First-principles data

compound & theory & d_min(Al–Cu), adsorbate Al to surface Cu [angstrom] & d_min(I–Al), adsorbate I to surface Al [angstrom] & intra-adsorbate Al–H bond length [angstrom] & longest aluminum-iodine bond length in the adsorbate [angstrom] \\
\hline
AlHI₂ on the Al/Cu-terminated (101) facet of the θ phase of CuAl₂ & rev-vdW-DF2 & 2.36 & 2.68 & 1.59 & 2.92 \\